First-principles data

When a Cl atom (bonded to 3 Ru of the surface) of reacted SiMe3Cl (split into C3H9Si (on Ru) and Cl (on Ru)) on pristine ruthenium (0001) substrate (surface coverage 0.99 nm⁻²) is calculated with r²SCAN on r²SCAN+rVV10 geometries (remark: other products may be lower), the Cl Bader charge (ground state) is -0.50 e, the Bader charge of Cl with the core hole (hole charge included) is -0.04 e and the extra electrons in the adsorbate's Bader volumes with the core hole relative to the ground state (overestimate of charge transfer) is 0.61.